{"formula": "aqueous [Ga(C5H7O2)(OH)(H2O)3]⁺", "case": "octahedral, singlet, ligand bound by 2 carbonyl O; ligand, in any protonation state: acetylacetonate", "xc": "B3LYP-D4/C-PCM with no outer waters", "shortest bond length from Ga to the ligand's carbonyl O [Å]": 1.946, "longest bond length from Ga to the ligand's carbonyl O [Å]": 1.958, "Ga–OH bond length [angstrom]": 1.858, "minimum Ga–O(H2O) bond distance [angstrom]": 2.087, "longest Ga–O(H2O) bond [angstrom]": 2.104}